Relaxed structures from a DFT study of the reaction O-H* + InEt3 → O-InEt2* + C2H6 (first ligand exchange) on hydroxylated α-Al2O3(0001), with 15.3 bridging OH per nm²

They can include metastable forms, forms that only their symmetry keeps from distorting, and reference structures, such as a clean host or a free molecule. Many lattices were held, and may come from another functional. Learned potentials proposed many of the starting structures, and made any amorphous part.

A free molecule (6 C, 15 H and 1 In atoms), relaxed in r2SCAN+rVV10:
22
pbc="F F F"
In 0.009 0 0.008
C -2.855 -0.443 -1.193
C -1.984 -0.899 -0.024
H -3.848 -0.907 -1.179
H -2.4 -0.689 -2.157
H -3.007 0.641 -1.186
H -1.856 -1.988 -0.031
H -2.463 -0.668 0.935
C 0.862 -1.526 2.61
C 1.413 -0.522 1.6
H 0.585 -2.47 2.133
H 1.587 -1.764 3.398
H -0.038 -1.149 3.107
H 2.325 -0.903 1.125
H 1.711 0.41 2.095
C 1.991 1.972 -1.431
C 0.575 1.416 -1.558
H 2.133 2.508 -0.487
H 2.744 1.178 -1.456
H 2.237 2.673 -2.237
H 0.44 0.906 -2.52
H -0.165 2.224 -1.552

A slab (49 Al, 6 C, 36 H, 1 In and 84 O atoms), relaxed in r2SCAN+rVV10 with the first 35 atoms held:
176
Lattice="12.5758 0 0 -6.2879 10.891 0 0 0 25" pbc="T T F"
Al 0.001 0 6
Al 8.085 1.556 6
Al 3.594 3.112 6
Al -0.897 4.668 6
Al 7.187 6.224 6
Al 2.696 7.78 6
Al -1.796 9.335 6
O 11.002 0.59 6.137
O 1.299 1.069 6.137
O 3.871 1.453 6.137
O 6.511 2.146 6.137
O 9.383 2.625 6.137
O -0.621 3.009 6.137
O 2.019 3.702 6.137
O 4.892 4.181 6.137
O 7.464 4.565 6.137
O -2.472 5.258 6.137
O 0.401 5.737 6.137
O 2.972 6.121 6.137
O 5.612 6.814 6.137
O -4.091 7.293 6.137
O -1.519 7.677 6.137
O 1.121 8.369 6.137
O 3.994 8.848 6.137
O 6.565 9.233 6.137
O -3.37 9.925 6.137
O -0.498 10.404 6.137
O 2.074 10.788 6.137
Al 5.39 1.038 7.002
Al 0.899 2.594 7.002
Al 8.984 4.149 7.002
Al 4.492 5.705 7.002
Al 0.001 7.261 7.002
Al -4.49 8.817 7.002
Al 3.594 10.373 7.002
Al 2.695 0.517 7.28
Al 10.78 2.073 7.28
Al 6.292 3.631 7.277
Al 1.796 5.19 7.278
Al -2.695 6.743 7.276
Al 5.39 8.299 7.281
Al 0.9 9.853 7.277
O 4.275 0.07 8.279
O 6.788 0.56 8.276
O 9.601 0.93 8.277
O -0.212 1.623 8.282
O 2.296 2.121 8.286
O 5.109 2.491 8.281
O 7.87 3.176 8.279
O 10.381 3.668 8.273
O 0.62 4.043 8.282
O 3.379 4.731 8.28
O 5.888 5.222 8.28
O 8.698 5.598 8.275
O -1.118 6.291 8.269
O 1.399 6.782 8.273
O 4.208 7.152 8.279
O 6.971 7.845 8.28
O -3.096 8.34 8.275
O -0.286 8.714 8.272
O 2.481 9.401 8.277
O 4.993 9.892 8.279
O -4.774 10.27 8.28
Al 3.597 3.115 9.138
Al -0.903 4.668 9.14
Al -1.799 9.335 9.149
Al 0.001 0 9.154
Al 8.092 1.55 9.151
Al 7.19 6.221 9.151
Al 2.695 7.78 9.161
Al 5.397 1.033 9.603
Al 0.9 2.6 9.618
Al 8.98 4.144 9.606
Al 4.493 5.709 9.601
Al -0.009 7.272 9.597
Al -4.495 8.815 9.609
Al 3.593 10.361 9.612
O 0.187 5.631 10.428
O -1.526 7.904 10.449
O 1.305 8.253 10.446
O 8.361 0.118 10.457
O 11.19 0.472 10.466
O 1.116 0.97 10.473
O 3.866 1.673 10.451
O 6.698 2.032 10.463
O 9.199 2.514 10.463
O -0.623 3.228 10.46
O 2.213 3.613 10.508
O 4.701 4.08 10.487
O 7.465 4.787 10.46
O -2.293 5.137 10.455
O 2.972 6.321 10.456
O 5.804 6.694 10.46
O 8.303 7.184 10.461
O 3.803 8.728 10.465
O 6.565 9.457 10.464
O -3.188 9.813 10.465
O -0.685 10.298 10.458
Al 2.692 0.507 11.387
Al 10.78 2.063 11.388
Al 6.313 3.628 11.389
Al 1.725 5.253 11.361
Al -2.684 6.738 11.383
Al 5.387 8.288 11.386
Al 0.906 9.841 11.378
Al 12.55 0.01 11.728
Al 8.067 1.565 11.72
Al 3.605 3.082 11.68
Al -0.929 4.669 11.703
Al 7.178 6.247 11.719
Al -1.815 9.348 11.717
Al 2.647 7.752 11.752
O 4.239 7.277 12.543
O -0.269 8.88 12.546
O 6.939 0.436 12.602
H 4.843 0.581 12.633
O 9.607 1.092 12.562
O -0.427 1.533 12.629
O 2.485 2.025 12.635
O 5.133 2.649 12.553
O 7.67 3.091 12.623
O -2.041 3.546 12.607
O 0.634 4.213 12.557
O 6.054 5.109 12.608
H 4.018 5.403 12.632
O 8.718 5.765 12.563
O -1.303 6.202 12.584
O 1.601 6.605 12.618
H -0.529 6.796 12.61
O 6.768 7.763 12.618
O -2.933 8.216 12.604
H 7.52 8.38 12.648
O 2.268 9.307 12.61
O 5.131 9.763 12.6
H 3.034 9.909 12.633
O -4.764 10.45 12.571
O -2.216 10.878 12.616
H 0.322 2.154 12.665
H 8.43 3.701 12.652
O 3.323 4.685 12.672
H 7.322 0.145 13.435
H 2.911 1.683 13.428
H -1.654 3.265 13.442
H 0.706 4.575 13.447
H 6.447 4.831 13.44
H -2.549 7.94 13.443
H 9.778 1.33 13.474
H 5.327 2.832 13.473
H 8.891 6.011 13.473
H 4.375 7.521 13.464
H -0.107 9.092 13.466
H 5.469 9.482 13.456
H -4.607 10.682 13.487
H 2.887 4.731 13.578
H 2.08 3.623 14.762
In 1.737 6.677 14.779
H -0.831 7.678 14.82
H 3.461 8.831 14.809
H 4.536 4.522 15.04
H -1.259 5.209 14.982
C 2.357 4.514 15.346
H 4.345 7.423 15.432
C 3.39 7.969 15.482
C -0.292 7.072 15.556
C 3.802 4.396 15.847
C -1.105 5.818 15.879
H 1.679 4.459 16.209
H 4.013 3.431 16.327
H -2.101 6.053 16.279
H -0.187 7.695 16.452
H -0.608 5.191 16.626
H 4.03 5.176 16.58
C 3.154 8.448 16.915
H 2.221 9.016 16.994
H 3.958 9.096 17.285
H 3.071 7.611 17.617

A slab (49 Al, 6 C, 36 H, 1 In and 84 O atoms), relaxed in r2SCAN+rVV10 with the first 35 atoms held:
176
Lattice="12.5758 0 0 -6.2879 10.891 0 0 0 25" pbc="T T F"
Al 0.001 0 6
Al 8.085 1.556 6
Al 3.594 3.112 6
Al -0.897 4.668 6
Al 7.187 6.224 6
Al 2.696 7.78 6
Al -1.796 9.335 6
O 11.002 0.59 6.137
O 1.299 1.069 6.137
O 3.871 1.453 6.137
O 6.511 2.146 6.137
O 9.383 2.625 6.137
O -0.621 3.009 6.137
O 2.019 3.702 6.137
O 4.892 4.181 6.137
O 7.464 4.565 6.137
O -2.472 5.258 6.137
O 0.401 5.737 6.137
O 2.972 6.121 6.137
O 5.612 6.814 6.137
O -4.091 7.293 6.137
O -1.519 7.677 6.137
O 1.121 8.369 6.137
O 3.994 8.848 6.137
O 6.565 9.233 6.137
O -3.37 9.925 6.137
O -0.498 10.404 6.137
O 2.074 10.788 6.137
Al 5.39 1.038 7.002
Al 0.899 2.594 7.002
Al 8.984 4.149 7.002
Al 4.492 5.705 7.002
Al 0.001 7.261 7.002
Al -4.49 8.817 7.002
Al 3.594 10.373 7.002
Al 2.695 0.52 7.278
Al 10.781 2.076 7.28
Al 6.288 3.631 7.278
Al 1.797 5.186 7.28
Al -2.694 6.741 7.278
Al 5.391 8.298 7.278
Al 0.898 9.854 7.276
O 4.276 0.067 8.276
O 6.79 0.558 8.278
O 9.598 0.929 8.281
O -0.217 1.623 8.28
O 2.296 2.116 8.278
O 5.107 2.487 8.278
O 7.869 3.177 8.28
O 10.382 3.671 8.278
O 0.616 4.044 8.277
O 3.378 4.733 8.276
O 5.89 5.225 8.273
O 8.7 5.599 8.276
O -1.114 6.291 8.28
O 1.396 6.786 8.276
O 4.209 7.156 8.276
O 6.972 7.846 8.277
O -3.092 8.338 8.275
O -0.282 8.712 8.275
O 2.48 9.403 8.277
O 4.99 9.893 8.28
O -4.774 10.266 8.277
Al 8.087 1.555 9.149
Al 7.187 6.22 9.148
Al 2.696 7.779 9.139
Al -1.794 9.334 9.138
Al 0.002 0.002 9.151
Al 3.59 3.114 9.153
Al -0.893 4.668 9.151
Al 5.386 1.044 9.603
Al 0.901 2.601 9.615
Al 8.982 4.149 9.606
Al 4.488 5.7 9.607
Al 0.003 7.256 9.61
Al -4.497 8.815 9.604
Al 3.594 10.369 9.609
O 2.959 6.334 10.442
O 8.367 0.109 10.478
O 11.185 0.474 10.469
O 1.107 0.961 10.462
O 3.867 1.675 10.457
O 6.701 2.027 10.466
O 9.199 2.514 10.462
O -0.623 3.23 10.464
O 2.201 3.595 10.474
O 4.711 4.071 10.456
O 7.465 4.785 10.46
O -2.289 5.143 10.462
O 0.211 5.627 10.463
O 5.806 6.697 10.451
O 8.303 7.187 10.46
O -1.514 7.906 10.461
O 1.302 8.278 10.461
O 3.795 8.741 10.469
O 6.561 9.455 10.459
O -3.188 9.813 10.457
O -0.686 10.306 10.456
Al 2.688 0.518 11.381
Al 10.784 2.069 11.387
Al 6.29 3.626 11.384
Al -2.69 6.739 11.381
Al 5.394 8.292 11.376
Al 0.891 9.856 11.367
Al 1.789 5.206 11.46
Al 12.549 0.014 11.724
Al 8.074 1.579 11.717
Al 3.571 3.13 11.711
Al -0.92 4.679 11.712
Al 7.169 6.241 11.715
Al 2.677 7.731 11.684
Al -1.83 9.354 11.692
O 4.244 7.305 12.506
O 6.969 0.431 12.617
H 4.797 0.631 12.626
O 9.606 1.096 12.577
O -0.423 1.538 12.627
O 2.442 1.994 12.596
O 5.117 2.643 12.558
O 7.665 3.094 12.624
O -2.045 3.551 12.608
H 8.418 3.712 12.65
O 0.606 4.218 12.595
O 3.187 4.635 12.618
O 6.05 5.105 12.609
O 8.713 5.77 12.565
O -1.312 6.213 12.605
O 1.563 6.679 12.621
H -0.524 6.787 12.599
O 6.768 7.763 12.618
O -2.933 8.221 12.604
H 7.523 8.378 12.645
O -0.288 8.943 12.605
O 5.131 9.77 12.608
O -4.77 10.428 12.561
O -2.219 10.875 12.616
H 0.332 2.154 12.657
H 3.917 5.276 12.653
O 2.268 9.244 12.709
H 3.058 9.822 12.766
H 7.401 0.186 13.44
H 2.816 1.714 13.436
H -1.628 3.273 13.429
H 6.458 4.815 13.43
H 4.446 7.407 13.436
H -2.512 7.933 13.42
H -0.328 9.483 13.401
H 5.527 9.457 13.428
H 9.771 1.405 13.469
H 5.265 2.928 13.461
H 0.759 4.574 13.473
H 8.867 6.048 13.469
H -4.6 10.68 13.469
In 1.619 7.655 14.444
H 2.305 4.779 14.829
H -1.062 5.852 15.015
H 3.726 2.734 15.094
H -0.988 8.38 15.069
H 4.136 8.535 15.113
H 4.072 6.781 15.331
C 3.533 7.717 15.527
C -0.241 7.784 15.603
H 1.469 3.575 15.828
C 2.333 4.246 15.785
H 4.501 4.154 15.796
C 3.644 3.48 15.89
C -0.804 6.398 15.928
H -0.09 5.79 16.493
H -1.714 6.464 16.54
H -0.009 8.326 16.526
H 2.233 4.97 16.599
H 3.736 2.955 16.844
C 3.345 7.916 17.03
H 2.849 8.866 17.25
H 2.724 7.129 17.47
H 4.297 7.916 17.575

A slab (49 Al, 6 C, 36 H, 1 In and 84 O atoms), relaxed in r2SCAN+rVV10 with the first 35 atoms held:
176
Lattice="12.5758 0 0 -6.2879 10.891 0 0 0 25" pbc="T T F"
Al 0.001 0 6
Al 8.085 1.556 6
Al 3.594 3.112 6
Al -0.897 4.668 6
Al 7.187 6.224 6
Al 2.696 7.78 6
Al -1.796 9.335 6
O 11.002 0.59 6.137
O 1.299 1.069 6.137
O 3.871 1.453 6.137
O 6.511 2.146 6.137
O 9.383 2.625 6.137
O -0.621 3.009 6.137
O 2.019 3.702 6.137
O 4.892 4.181 6.137
O 7.464 4.565 6.137
O -2.472 5.258 6.137
O 0.401 5.737 6.137
O 2.972 6.121 6.137
O 5.612 6.814 6.137
O -4.091 7.293 6.137
O -1.519 7.677 6.137
O 1.121 8.369 6.137
O 3.994 8.848 6.137
O 6.565 9.233 6.137
O -3.37 9.925 6.137
O -0.498 10.404 6.137
O 2.074 10.788 6.137
Al 5.39 1.038 7.002
Al 0.899 2.594 7.002
Al 8.984 4.149 7.002
Al 4.492 5.705 7.002
Al 0.001 7.261 7.002
Al -4.49 8.817 7.002
Al 3.594 10.373 7.002
Al 2.695 0.517 7.28
Al 10.78 2.073 7.28
Al 6.292 3.631 7.277
Al 1.796 5.19 7.278
Al -2.695 6.743 7.276
Al 5.39 8.299 7.281
Al 0.9 9.853 7.278
O 4.275 0.07 8.279
O 6.788 0.56 8.276
O 9.601 0.93 8.276
O -0.212 1.623 8.281
O 2.296 2.121 8.286
O 5.109 2.491 8.28
O 7.87 3.176 8.279
O 10.38 3.668 8.272
O 0.62 4.043 8.282
O 3.379 4.731 8.28
O 5.888 5.222 8.28
O 8.698 5.598 8.274
O -1.119 6.291 8.269
O 1.399 6.782 8.273
O 4.208 7.151 8.278
O 6.97 7.845 8.279
O -3.096 8.34 8.274
O -0.286 8.713 8.272
O 2.481 9.401 8.276
O 4.993 9.892 8.278
O -4.774 10.27 8.279
Al 3.598 3.115 9.137
Al -0.904 4.668 9.139
Al -1.799 9.335 9.149
Al 0.001 0 9.154
Al 8.093 1.55 9.151
Al 7.19 6.222 9.151
Al 2.695 7.78 9.161
Al 5.397 1.032 9.604
Al 0.9 2.6 9.617
Al 8.979 4.144 9.606
Al 4.494 5.709 9.602
Al -0.01 7.273 9.596
Al -4.495 8.815 9.609
Al 3.594 10.361 9.612
O 0.186 5.63 10.428
O -1.527 7.903 10.449
O 1.306 8.253 10.446
O 8.361 0.118 10.456
O 11.19 0.473 10.464
O 1.117 0.97 10.472
O 3.866 1.673 10.45
O 6.698 2.032 10.463
O 9.198 2.514 10.462
O -0.624 3.229 10.459
O 2.214 3.614 10.508
O 4.701 4.08 10.488
O 7.464 4.787 10.46
O -2.294 5.137 10.455
O 2.971 6.321 10.456
O 5.803 6.695 10.46
O 8.303 7.184 10.46
O 3.803 8.728 10.464
O 6.564 9.458 10.462
O -3.187 9.812 10.464
O -0.685 10.297 10.458
Al 2.693 0.506 11.386
Al 10.78 2.063 11.388
Al 6.313 3.628 11.39
Al 1.724 5.252 11.359
Al -2.685 6.737 11.383
Al 5.387 8.289 11.386
Al 0.907 9.841 11.378
Al 12.551 0.011 11.727
Al 8.066 1.564 11.721
Al 3.605 3.081 11.68
Al -0.929 4.669 11.703
Al 7.177 6.247 11.719
Al -1.814 9.348 11.717
Al 2.647 7.751 11.752
O 4.238 7.279 12.542
O -0.268 8.876 12.545
O 6.938 0.435 12.601
H 4.843 0.58 12.635
O 9.607 1.091 12.56
O -0.427 1.534 12.627
O 2.483 2.024 12.633
O 5.134 2.647 12.553
O 7.67 3.091 12.623
O -2.044 3.547 12.605
O 0.634 4.212 12.556
O 6.052 5.109 12.608
H 4.021 5.397 12.638
O 8.717 5.765 12.562
O -1.303 6.202 12.585
O 1.603 6.603 12.62
H -0.531 6.798 12.613
O 6.768 7.764 12.616
O -2.934 8.216 12.604
H 7.521 8.379 12.648
O 2.269 9.306 12.611
O 5.131 9.766 12.599
H 3.036 9.907 12.636
O -4.763 10.449 12.567
O -2.216 10.877 12.615
H 0.32 2.157 12.667
H 8.431 3.699 12.653
O 3.324 4.681 12.675
H 7.317 0.142 13.435
H 2.905 1.682 13.428
H -1.663 3.271 13.443
H 0.705 4.577 13.446
H 6.443 4.834 13.443
H -2.553 7.943 13.444
H 9.782 1.321 13.474
H 5.324 2.83 13.474
H 8.892 6.008 13.473
H 4.368 7.523 13.464
H -0.101 9.08 13.467
H 5.462 9.486 13.457
H -4.604 10.673 13.485
H 2.886 4.724 13.579
H 2.056 3.613 14.765
In 1.738 6.667 14.78
H -0.821 7.713 14.876
H 3.459 8.831 14.89
H 4.522 4.481 15.037
H -1.301 5.254 14.973
C 2.343 4.5 15.35
H 4.366 7.387 15.379
C 3.413 7.923 15.501
C -0.279 7.075 15.584
C 3.788 4.37 15.847
C -1.108 5.827 15.886
H 1.669 4.452 16.215
H 3.988 3.407 16.335
H -2.086 6.068 16.327
H -0.15 7.671 16.495
H -0.602 5.163 16.594
H 4.028 5.153 16.572
C 3.228 8.287 16.975
H 2.307 8.857 17.131
H 4.054 8.893 17.371
H 3.156 7.397 17.61

A slab (49 Al, 6 C, 36 H, 1 In and 84 O atoms), relaxed in r2SCAN+rVV10 with the first 35 atoms held:
176
Lattice="12.5758 0 0 -6.2879 10.891 0 0 0 25" pbc="T T F"
Al 0.001 0 6
Al 8.085 1.556 6
Al 3.594 3.112 6
Al -0.897 4.668 6
Al 7.187 6.224 6
Al 2.696 7.78 6
Al -1.796 9.335 6
O 11.002 0.59 6.137
O 1.299 1.069 6.137
O 3.871 1.453 6.137
O 6.511 2.146 6.137
O 9.383 2.625 6.137
O -0.621 3.009 6.137
O 2.019 3.702 6.137
O 4.892 4.181 6.137
O 7.464 4.565 6.137
O -2.472 5.258 6.137
O 0.401 5.737 6.137
O 2.972 6.121 6.137
O 5.612 6.814 6.137
O -4.091 7.293 6.137
O -1.519 7.677 6.137
O 1.121 8.369 6.137
O 3.994 8.848 6.137
O 6.565 9.233 6.137
O -3.37 9.925 6.137
O -0.498 10.404 6.137
O 2.074 10.788 6.137
Al 5.39 1.038 7.002
Al 0.899 2.594 7.002
Al 8.984 4.149 7.002
Al 4.492 5.705 7.002
Al 0.001 7.261 7.002
Al -4.49 8.817 7.002
Al 3.594 10.373 7.002
Al 2.695 0.518 7.278
Al 10.779 2.073 7.279
Al 6.29 3.631 7.278
Al 1.798 5.188 7.278
Al -2.695 6.743 7.277
Al 5.39 8.299 7.282
Al 0.9 9.855 7.278
O 4.278 0.069 8.277
O 6.788 0.562 8.276
O 9.6 0.933 8.276
O -0.214 1.623 8.282
O 2.296 2.114 8.276
O 5.108 2.49 8.277
O 7.87 3.179 8.28
O 10.382 3.669 8.274
O 0.616 4.044 8.279
O 3.375 4.732 8.281
O 5.887 5.224 8.277
O 8.699 5.598 8.274
O -1.111 6.29 8.277
O 1.4 6.782 8.279
O 4.204 7.149 8.282
O 6.97 7.847 8.275
O -3.091 8.34 8.272
O -0.279 8.711 8.277
O 2.476 9.401 8.279
O 4.991 9.895 8.275
O -4.774 10.268 8.276
Al 3.594 3.108 9.139
Al -0.9 4.666 9.141
Al 7.185 6.224 9.147
Al -1.794 9.336 9.145
Al 8.09 1.555 9.154
Al 2.695 7.782 9.155
Al 6.289 10.887 9.158
Al 5.397 1.038 9.607
Al 0.891 2.585 9.606
Al 8.977 4.149 9.606
Al 4.49 5.707 9.612
Al 0.001 7.266 9.602
Al -4.494 8.821 9.606
Al 3.594 10.374 9.611
O 8.307 7.186 10.445
O 3.81 8.735 10.447
O 8.36 0.129 10.452
O 11.189 0.482 10.465
O 1.114 0.964 10.466
O 3.871 1.675 10.455
O 6.695 2.041 10.467
O 9.198 2.523 10.464
O -0.617 3.24 10.467
O 2.196 3.579 10.469
O 4.695 4.077 10.471
O 7.462 4.793 10.459
O -2.286 5.148 10.45
O 0.218 5.639 10.463
O 2.96 6.32 10.482
O 5.802 6.703 10.458
O -1.517 7.904 10.451
O 1.31 8.236 10.481
O 6.566 9.462 10.456
O -3.18 9.816 10.456
O -0.675 10.298 10.459
Al 2.695 0.511 11.382
Al 10.78 2.074 11.394
Al 6.293 3.644 11.396
Al 1.778 5.166 11.357
Al -2.695 6.748 11.373
Al 5.401 8.303 11.403
Al 0.917 9.851 11.38
Al 12.552 0.015 11.734
Al 8.06 1.584 11.725
Al 3.597 3.11 11.694
Al -0.935 4.691 11.7
Al 7.188 6.258 11.709
Al 2.72 7.799 11.726
Al -1.808 9.354 11.707
O 6.942 0.438 12.607
H 4.841 0.592 12.64
O 9.602 1.111 12.562
O -0.427 1.543 12.629
O 2.47 1.998 12.62
O 5.125 2.663 12.567
O 7.654 3.111 12.623
O -2.047 3.566 12.603
O 0.59 4.284 12.62
O 3.153 4.612 12.633
O 6.027 5.154 12.586
O 8.719 5.769 12.555
O -1.318 6.227 12.585
H -0.618 6.899 12.62
O 4.254 7.375 12.595
O 6.798 7.779 12.597
O -2.944 8.23 12.581
H 7.548 8.397 12.623
O -0.265 8.869 12.565
O 2.286 9.329 12.579
O 5.122 9.781 12.58
H 3.044 9.937 12.641
O -4.759 10.443 12.558
O -2.207 10.874 12.616
H 0.331 2.149 12.685
H 8.409 3.725 12.659
H 4.523 6.443 12.666
O 1.672 6.672 12.767
H 2.385 6.253 13.277
H 7.338 0.158 13.438
H 2.889 1.653 13.415
H -1.661 3.289 13.439
H 2.698 4.285 13.417
H 0.593 4.785 13.443
H -2.612 7.966 13.444
H 5.356 9.426 13.442
H 9.782 1.307 13.482
H 5.302 2.912 13.475
H 6.338 4.92 13.464
H 8.884 6.014 13.468
H -0.165 9.2 13.461
H -4.599 10.644 13.48
H 4.079 5.628 14.815
H -1.733 5.681 14.861
H -1.419 8.215 14.931
H 3.474 8.841 15.053
H 1.736 4.538 15.17
In 1.213 7.335 15.234
H 2.122 9.946 15.218
C 2.555 9.024 15.619
C -0.941 7.545 15.656
C 2.117 5.378 15.771
C 3.648 5.395 15.793
C -1.716 6.237 15.803
H 4.076 4.436 16.12
H -2.757 6.4 16.117
H 4.02 6.159 16.481
H -1.261 5.588 16.559
H -0.958 8.1 16.604
H 1.735 5.168 16.779
C 2.83 9.161 17.117
H 3.519 9.986 17.341
H 3.278 8.254 17.536
H 1.914 9.353 17.685

A slab (49 Al, 6 C, 36 H, 1 In and 84 O atoms), relaxed in r2SCAN+rVV10 with the first 35 atoms held:
176
Lattice="12.5758 0 0 -6.2879 10.891 0 0 0 25" pbc="T T F"
Al 0.001 0 6
Al 8.085 1.556 6
Al 3.594 3.112 6
Al -0.897 4.668 6
Al 7.187 6.224 6
Al 2.696 7.78 6
Al -1.796 9.335 6
O 11.002 0.59 6.137
O 1.299 1.069 6.137
O 3.871 1.453 6.137
O 6.511 2.146 6.137
O 9.383 2.625 6.137
O -0.621 3.009 6.137
O 2.019 3.702 6.137
O 4.892 4.181 6.137
O 7.464 4.565 6.137
O -2.472 5.258 6.137
O 0.401 5.737 6.137
O 2.972 6.121 6.137
O 5.612 6.814 6.137
O -4.091 7.293 6.137
O -1.519 7.677 6.137
O 1.121 8.369 6.137
O 3.994 8.848 6.137
O 6.565 9.233 6.137
O -3.37 9.925 6.137
O -0.498 10.404 6.137
O 2.074 10.788 6.137
Al 5.39 1.038 7.002
Al 0.899 2.594 7.002
Al 8.984 4.149 7.002
Al 4.492 5.705 7.002
Al 0.001 7.261 7.002
Al -4.49 8.817 7.002
Al 3.594 10.373 7.002
Al 2.695 0.517 7.28
Al 10.78 2.073 7.28
Al 6.292 3.631 7.277
Al 1.796 5.19 7.278
Al -2.695 6.743 7.276
Al 5.39 8.299 7.281
Al 0.9 9.853 7.278
O 4.276 0.07 8.279
O 6.788 0.56 8.276
O 9.601 0.93 8.276
O -0.212 1.624 8.281
O 2.297 2.121 8.285
O 5.109 2.491 8.28
O 7.87 3.176 8.279
O 10.381 3.668 8.273
O 0.621 4.043 8.282
O 3.379 4.731 8.279
O 5.888 5.222 8.279
O 8.698 5.598 8.274
O -1.118 6.291 8.269
O 1.399 6.782 8.273
O 4.208 7.151 8.278
O 6.971 7.845 8.279
O -3.096 8.34 8.274
O -0.286 8.713 8.272
O 2.481 9.401 8.276
O 4.993 9.893 8.277
O -4.774 10.27 8.279
Al 3.598 3.115 9.136
Al -0.904 4.669 9.14
Al -1.799 9.335 9.149
Al 0.001 0 9.154
Al 8.093 1.55 9.151
Al 7.19 6.221 9.151
Al 2.695 7.781 9.161
Al 5.398 1.032 9.603
Al 0.901 2.601 9.618
Al 8.98 4.144 9.606
Al 4.493 5.709 9.601
Al -0.009 7.272 9.597
Al -4.495 8.815 9.609
Al 3.594 10.361 9.612
O 3.866 1.672 10.45
O 0.188 5.631 10.43
O -1.527 7.903 10.448
O 1.307 8.253 10.446
O 8.361 0.118 10.457
O 11.19 0.473 10.464
O 1.117 0.97 10.472
O 6.699 2.032 10.463
O 9.199 2.514 10.462
O -0.623 3.229 10.46
O 2.214 3.613 10.507
O 4.702 4.079 10.487
O 7.465 4.786 10.46
O -2.293 5.138 10.455
O 2.971 6.321 10.456
O 5.804 6.694 10.459
O 8.303 7.183 10.459
O 3.803 8.729 10.463
O 6.565 9.458 10.462
O -3.187 9.812 10.463
O -0.684 10.296 10.458
Al 2.693 0.505 11.387
Al 10.781 2.064 11.389
Al 6.313 3.628 11.388
Al 1.727 5.253 11.363
Al -2.685 6.738 11.382
Al 5.387 8.289 11.385
Al 0.908 9.84 11.379
Al 12.55 0.011 11.728
Al 8.067 1.565 11.721
Al 3.606 3.079 11.679
Al -0.928 4.67 11.704
Al 7.177 6.248 11.719
Al -1.813 9.348 11.716
Al 2.648 7.751 11.752
O 4.241 7.279 12.537
O -0.267 8.876 12.542
O 6.939 0.435 12.601
H 4.843 0.579 12.636
O 9.608 1.092 12.561
O -0.427 1.535 12.627
O 2.484 2.023 12.633
O 5.135 2.647 12.552
O 7.67 3.092 12.623
O -2.043 3.549 12.606
O 0.634 4.214 12.559
O 6.052 5.11 12.608
H 4.028 5.389 12.633
O 8.717 5.766 12.562
O -1.303 6.203 12.587
O 1.607 6.603 12.624
H -0.53 6.798 12.614
O 6.768 7.764 12.616
O -2.935 8.217 12.603
H 7.521 8.38 12.648
O 2.27 9.305 12.613
O 5.131 9.766 12.599
H 3.036 9.905 12.639
O -4.763 10.448 12.568
O -2.217 10.876 12.615
H 0.321 2.157 12.667
H 8.431 3.7 12.653
O 3.325 4.679 12.671
H 7.32 0.141 13.433
H 2.903 1.685 13.431
H -1.663 3.273 13.445
H 0.705 4.58 13.447
H 6.442 4.832 13.442
H -2.552 7.941 13.442
H 9.784 1.321 13.474
H 5.328 2.824 13.473
H 8.891 6.011 13.472
H 4.374 7.514 13.46
H -0.093 9.065 13.465
H 5.462 9.483 13.456
H -4.602 10.671 13.485
H 2.894 4.719 13.582
H 2.067 3.598 14.752
In 1.779 6.66 14.783
H -1.283 5.309 14.949
H -0.75 7.762 14.928
H 3.527 8.807 14.902
H 4.54 4.43 15.029
C 2.362 4.481 15.339
H 4.431 7.338 15.321
C 3.487 7.881 15.488
C -0.219 7.088 15.611
C 3.804 4.333 15.839
C -1.077 5.851 15.878
H 1.686 4.438 16.203
H 3.991 3.371 16.333
H -2.049 6.103 16.325
H -0.072 7.652 16.54
H 4.055 5.117 16.56
H -0.587 5.157 16.568
C 3.359 8.203 16.978
H 2.454 8.784 17.184
H 4.209 8.779 17.363
H 3.291 7.295 17.588
